[r2SCAN] Mg2 Ni1 O6 Pd1 [R3] (remark: doubtful: two programs disagree under PBEsol): electron effective mass = 4.49 m₀
[PBEsol] Co3 Cu2 Ni1 Pt2 Ru8 [I4mm]: net magnetic moment μ = 0.2 Bohr magnetons per atom